crystal; case; functional; remark; average bond length d_avg of F coordinated to 2 metal atoms at the surface with lower E_vac [Å]; average Bader charge of F bonded to 2 cations at the surface with the lower vacuum level [e]; average bond length d_avg of O coordinated to 2 metal atoms at the surface with lower E_vac [Å]; average Bader charge of O bonded to 2 cations at the surface with the lower vacuum level [e]; average bond length d_avg of O coordinated to 3 metal atoms at the surface with lower E_vac [Å]; average Bader charge of O bonded to 3 cations at the surface with the lower vacuum level [e]
t-HfO₂ (001) slab in vacuum (P42/nmc, 6 cation layers); orientation given for a 3.6 × 3.6 × 5.2 Å bulk cell, each surface carrying 1 adsorbed HF per 25 Å²; r2SCAN+rVV10; "not checked against measurements; the film left that phase as it relaxed, and what it became depends on the search; sensitive to the arrangement of H"; 2.11; -0.75; 1.99; -1.26; 2.08; -1.31